ZnInGaO4 (R3m), Ti on In's site, ordered model, charge +1, no free-carrier scattering, 1e20 defects/cm³, 300 K, relaxation-time approximation / r2SCAN + T-matrix and Boltzmann transport (remark: this method missed its lab check on dopants that give free carriers; the defect's scattering is probably a little low; the real, disordered material conducts heat much less well) / phonon mean free path (MFP) at which cumulative κ reaches 50% of the total 200 nm